DFT results

Crystal; Space group; System; Functional; Remark; Result
HfTa2V3C6; P4mm; neutral Ta vacancy (site 1 of 2), 48-atom cell; GGA-PBEsol; -; density of electronic states g(E) within roughly 0.4 eV on either side of the Fermi level 0.403 states/eV per atom
Sn3Si11; I-4m2; neutral Si monovacancy (site 6 of 6), 28-atom cell, Sn-rich; HSE06 hybrid DFT; doubtful: it includes the strain energy of another functional's geometry; defect formation enthalpy ΔH_f 4.0 eV
LaZn3Si; I4mm; neutral La-on-Zn antisite defect (4-fold site), 25-atom cell; r2SCAN meta-GGA; -; density of electronic states g(E) within roughly 0.4 eV on either side of the Fermi level 0.319 states/eV per atom
Zr4NbZn3; P4/mmm; Ta atom occupying a Nb lattice site, 1 in 4; GGA-PBEsol; -; substitution energy E_sub 0.1 eV